Calculated properties

DFT (r2SCAN) run on Fe5Ni2 [I4/mmm, No. 139] finished: magnetisation = 2.19 T, spin polarisation at Fermi level = -67 %
DFT (r2SCAN) run on C14 Fe2W finished: magnetisation = 1.56 T, spin polarisation at Fermi level = -10 %
DFT (r2SCAN) run on Cl2F8K [I422, No. 97] finished: magnetisation = 0.059 T, spin polarisation at Fermi level = -100 %
DFT (r2SCAN) run on Cs2H6Mn [P63mc, No. 186] finished: magnetisation = 0.21 T